cubic perovskite EuTiO3 by BLYP => formation enthalpy -3.25 eV per atom